{"compound": "mercuric selenide", "space_group": "R3m, no. 160", "system": "substitutional arsenic impurity at the selenium site (As_Se), under -1.2% of biaxial strain in the (111) plane, 1 in 16", "method": "r²SCAN+D3(BJ)-ATM", "substitution energy [eV]": 1.16}
{"compound": "Pb1 S2 Zn1", "space_group": "R3m, no. 160", "system": "substitutional arsenic impurity at the sulfur site (As_S) (3-fold site), 1 in 14", "method": "SevenNet-l3i5 (machine-learned potential)", "remark": "doubtful: it includes the strain energy of another functional's geometry", "substitution energy [eV]": 1.52}
{"compound": "ordered ScGa0.5Al0.5O3", "space_group": "R3, no. 146", "system": "substitutional tin impurity at the aluminum site (Sn_Al), 1 in 4", "method": "DFT-PBE", "remark": "doubtful: it includes the strain energy of another functional's geometry", "substitution energy [eV]": 6.07}
{"compound": "H6 La1 Nd1", "space_group": "R-3m, no. 166", "system": "substitutional yttrium impurity at the neodymium site (Y_Nd), 1 in 4", "method": "MACE-MPA-0 (machine-learned potential)", "substitution energy [eV]": -0.03}
{"compound": "As3 B2 Ga1", "space_group": "P3m1, no. 156", "system": "substitutional cadmium impurity at the boron site (Cd_B) (site 1 of 4), 1 in 16", "method": "DFT-PBEsol", "substitution energy [eV]": 0.74}
{"compound": "ordered Mg0.25Zn0.75O", "space_group": "P3m1, no. 156", "system": "substitutional cadmium impurity at the magnesium site (Cd_Mg), 1 in 4", "method": "PET-OMat-S (machine-learned potential)", "substitution energy [eV]": 3.51}
{"compound": "ordered Cd0.75Hg0.25S0.5Se0.5", "space_group": "Pmm2, no. 25", "system": "substitutional iodine impurity at the selenium site (I_Se) (next to 2 Cd and 2 Hg), 1 in 8", "method": "DFT (LDA)", "remark": "doubtful: it includes the strain energy of another functional's geometry", "substitution energy [eV]": 0.27}
{"compound": "Li2BrCl", "space_group": "Imma", "system": "Se substituting for Br (site 1 of 2), 1 in 8", "method": "WC", "remark": "doubtful: it includes the strain energy of another functional's geometry", "substitution energy [eV]": 2.83}
{"compound": "yttrium oxychloride", "space_group": "P4/nmm, no. 129", "system": "substitutional selenium impurity at the chlorine site (Se_Cl), under -1.5% of biaxial strain in the (001) plane, 1 in 8", "method": "DFT-PBEsol", "substitution energy [eV]": 3.10}
{"compound": "Al4 Sr1", "space_group": "I4/mmm, no. 139", "system": "substitutional zirconium impurity at the strontium site (Zr_Sr), 1 in 5", "method": "optB88-vdW", "remark": "doubtful: it includes the strain energy of another functional's geometry", "substitution energy [eV]": 2.19}
{"compound": "Hf1 S1 Te1", "space_group": "P3m1, no. 156", "system": "substitutional chlorine impurity at the sulfur site (Cl_S), 1 in 9", "method": "PBE+D3(BJ)", "substitution energy [eV]": 0.28}
{"compound": "triclinic Mn4Al11", "system": "substitutional cobalt impurity at the manganese site (Co_Mn) (site 1 of 2), 1 in 8", "method": "MACE-MPA-0 (machine-learned potential)", "substitution energy [eV]": -0.32}
{"compound": "Cu1 Li1 O1", "space_group": "I4/mmm, no. 139", "system": "substitutional cadmium impurity at the lithium site (Cd_Li), 1 in 12", "method": "DFT-PBEsol", "remark": "doubtful: it includes the strain energy of another functional's geometry", "substitution energy [eV]": 2.99}
{"compound": "IGZO", "space_group": "R3m, no. 160", "system": "substitutional nitrogen impurity at the oxygen site (N_O) (next to 1 Ga and 3 Zn), 1 in 16", "method": "DFT-PBEsol", "remark": "doubtful: it includes the strain energy of another functional's geometry", "substitution energy [eV]": 4.69}
{"compound": "N3 Nb2 Ta1", "space_group": "P-6m2, no. 187", "system": "substitutional selenium impurity at the nitrogen site (Se_N) (next to 6 Nb), 1 in 12", "method": "DFT-PBEsol", "substitution energy [eV]": 4.76}
{"compound": "NiAs-type platinum monobismuthide", "space_group": "P6_3/mmc, no. 194", "system": "substitutional lead impurity at the bismuth site (Pb_Bi), 1 in 16", "method": "PET-OMat-S (machine-learned potential)", "substitution energy [eV]": 0.11}